First-principles data

outward C diffusion at Ru(10-11), C areal density 1.5 nm⁻², from the energetically preferred site 2.15–4.3 Å below the surface to that in the top 2.15 Å; RPBE on rescaled rev-vdW-DF2 geometries (remark: the same calculation in rev-vdW-DF2 missed its lab check); overall ΔE‡ (no ZPE correction) 1.54 eV